[DFT-PBE] Ru₂AlGe [P4/mmm]: bulk elastic modulus = 213 GPa
[SevenNet-l3i5 (machine-learned potential)] Al₃InPAs₃ [Amm2]: bulk elastic modulus = 64 GPa
[DFT-PBEsol] KNaY₄Cu₂S₈ [Amm2]: bulk elastic modulus = 58 GPa
[DFT-r2SCAN] Sc₃InGa₂N₆ [Cm]: bulk elastic modulus = 210 GPa
[PET-OMat-S (machine-learned potential)] In₄AlN₅ [C2/m]: bulk elastic modulus = 167 GPa
[PET-OMat-S (machine-learned potential)] Fe₂Ni₃Al₅ [C2/m]: bulk elastic modulus = 165 GPa
[PBE+D3(BJ)] Nb₂Br₅Cl₃ [Cm]: bulk elastic modulus = 16 GPa
[DFT-PBEsol] Cd₂TeSe [P4̄m2]: bulk elastic modulus = 46 GPa
[PET-OMat-S (machine-learned potential)] Pb₃S₂Se [P3̄m1]: bulk elastic modulus = 48 GPa
[PET-MAD-S 1.6 (machine-learned potential)] GaAl₃Sb₃As [Pm]: bulk elastic modulus = 55 GPa
[PET-OMat-S (machine-learned potential)] Cs₄ZnHgCl₈ [Pm]: bulk elastic modulus = 7 GPa
[MACE-MPA-0 (machine-learned potential)] InAlGa₂As₃Sb [Cm]: bulk elastic modulus = 56 GPa